Computed values

formula & system & theory & remark & segregation energy relative to the most stable bulk Mo site (negative = bound) [eV] \\
\hline
bicrystal of bcc Mo with interstitial O at the asymmetric Σ33 33.6° boundary (-2 -13 5)∥(-3 -3 2) & MLIP stability rank 28/90 (rank 1 most stable), solute coverage 0.72 atoms/nm² & RPBE & not checked against measurements & -1.95 \\